Al$_{2}$O$_{3}$ in P3$_{1}$21, No. 152, (0001) facet, 11.0 Å slab; HSE06@PBE; computed band gap 5.30 eV [measured: bulk Al2O3 (α, R-3c): band gap = 8.7 eV (single crystal)]
LaScBiAlO$_{6}$ in R3, No. 146; GGA-PBE; density 6.397 g/cm³; mean distance to the nearest neighbour 2.051 Å; lattice constant a 5.773 Å; lattice constant c 13.92 Å; mean distance from Sc to its 6 nearest neighbours 2.173 Å; mean distance from La to its 6 nearest neighbours 2.490 Å
4H-SnS$_{2}$, isolated sheet, 3-layer slab; PBE+D3(BJ); ionization potential 6.67 eV [measured: SnS2 (P-3m1): ionisation energy = 6.54 eV]
PdTa$_{2}$Se$_{5}$ in Cmcm, No. 63, isolated sheet, 1-layer slab; PBE+D3(BJ); mean distance to the nearest neighbour 2.554 Å; height between the outermost atoms 4.854 Å; lattice constant a 3.488 Å; lattice constant b 15.75 Å
IrSn$_{2}$ in Fm-3m, No. 225, (110) facet, 4.5 Å slab; GGA-PBEsol; computed band gap 0.00 eV [measured: bulk IrSn2 (Fm-3m): band gap = 0 eV (a metal, no gap)]
AlBAs$_{2}$ in C2/m, No. 12, (110) facet, 3.5 Å slab; LDA; ionization potential 5.06 eV
ZrS in P4/nmm, No. 129; RPBE; density of states within about 0.2 eV of the Fermi level 0.635 states/eV per atom
TiSiC$_{2}$ in P3m1, No. 156, (11-20) facet, 8.1 Å slab; HSE; computed band gap 1.83 eV
PtSn, (10-10) thin film, t ≈ 7 Å, outermost Sn atoms replaced with Ge; GGA-PBEsol; density of states within about 0.2 eV of the Fermi level 0.449 states/eV per atom
NbTiO$_{4}$ in I-4m2, No. 119, (100) facet, 7.9 Å slab; GGA-PBE; work function 3.77 eV
In$_{6}$PN$_{5}$ in P31m, No. 157, (10-10) facet, 5.5 Å slab; r²SCAN; electron affinity 4.28 eV
CuInAl in Amm2; r²SCAN; density of states within about 0.4 eV of the Fermi level 0.323 states/eV per atom
MnTe2, (001) film, about 8 Å thick; GGA-PBE; lattice constant a 7.720 Å; lattice constant b 7.720 Å; mean distance to the nearest neighbour 2.639 Å; height between the outermost atoms 5.493 Å
Ga$_{3}$AsSb$_{2}$ in P3m1, No. 156, +3% biaxial epitaxial strain on (0001), i.e. {111} referred to the cubic parent cell; r²SCAN (remark: doubtful); density of states within about 0.4 eV of the Fermi level 0.036 states/eV per atom
InGa$_{5}$PAs$_{5}$ in P3m1, No. 156, Si$_{As}$ defect (site 4 of 5), 1 of 15 replaced; GGA-PBEsol; lattice constant a 4.017 Å; lattice constant c 19.79 Å; mean distance from the doped site to its 4 nearest neighbours 2.385 Å; change in volume per atom -0.314 %
Ta$_{2}$O$_{5}$ in Cmmm, No. 65, (010) facet, 6.6 Å slab; GGA-PBE; electron affinity 3.70 eV [measured: Ta2O5 (phase not stated): electron affinity = 3.3 eV]